Simulation summary

| Crystal | Symmetry | System | experimental value | Functional | Remark | Electron affinity [eV] |
|---|---|---|---|---|---|---|
| PbVAsO6(11-20) slab | P312 | 5.0 Å slab | - | r²SCAN | - | 5.27 |
| beryllium cadmium oxide (BeCdO2) | I-42d | (110) surface, 8.2 Å slab | - | PBEsol | - | 4.28 |
| HgIn4P4S(11-20) slab | R3m | 6.2 Å slab | - | HLE17 | - | 4.96 |
| lithium barium aluminum sulfide (LiBa2AlS4) | P21/m | (001) surface, 15.6 Å slab | - | HSE06 | - | 1.31 |
| BiGaSe3 | P21/m | (001) surface, 20.0 Å film | - | SOGGA | - | 3.92 |
| Sn2GeSi | P-3m1 | (10-10) surface, 7.3 Å film, hydrogen-capped | - | HSE06 | doubtful | 4.01 |
| Pb5S2I6 | C2/m | nanosheet, 2-layer stack | - | HSE12s | - | 3.83 |
| strontium nitride (SrN6) | Fddd | (010) surface, 8.6 Å slab | - | LDA | - | 2.45 |
| TlZnCl3 | C2/m | (001) surface, 9.7 Å film | - | PBEsol | - | 2.91 |
| Na2HgSnSe4 | I-4 | (100) surface, 16.8 Å film | - | AM05 | - | 4.10 |
| Sb2STe2 | Pm | nanosheet, 1L | - | rVV10 | doubtful | 4.82 |
| FrPbBi intermetallic | Imm2 | (010) surface, 10.8 Å slab | - | PBEsol | - | 3.28 |
| magnesium copper arsenide (MgCuAs) | - | (11-20) slab, with a thickness of about 8 Å, orientation given in the ordered crystal's own axes | - | r²SCAN | - | 4.03 |
| strontium tantalum nitride (Sr2TaN3) | C2/c | (001) surface, 12.5 Å slab | - | PBEsol | - | 2.24 |
| strontium aluminum telluride (SrAl2Te4) | P4/nbm | (101) surface, 7.7 Å slab | - | LDA | - | 3.61 |
| rocksalt tin telluride(11-20) slab | - | 4.4 Å slab | SnTe (cubic, Fm-3m): electron affinity 4.5 eV (298 K) | LDA | - | 4.06 |
| Cd4ZnS4Te | R3m | (11-20) surface, 4.1 Å film | - | HSE06 | - | 3.34 |
| Cd3Zn2S3Te2(010) slab | Cm | 6.3 Å slab | - | r²SCAN | - | 3.64 |
| potassium silver fluoride (KAgF6) | R-3m | (11-20) surface, 11.5 Å slab | - | r²SCAN | - | 8.33 |
| Cs2CaCl2I2 | I4/mmm | (100) surface, 5.4 Å film | - | PBEsol+D3(BJ) | - | 0.82 |
| AsP | P21/m | sheet, 4 layers | - | vdW-DF2 | - | 4.51 |
| Zn6S5Se(10-10) slab | P31m | 11.4 Å slab | - | r²SCAN | - | 3.33 |
| thallium cadmium antimonide (TlCdSb) | Pnma | (010) surface, 7.4 Å slab | - | vdW-DF-C09 | - | 3.93 |
| potassium titanium sulfide (KTiS2) | R3m | (11-20) surface, 7.1 Å slab | - | LDA | - | 2.23 |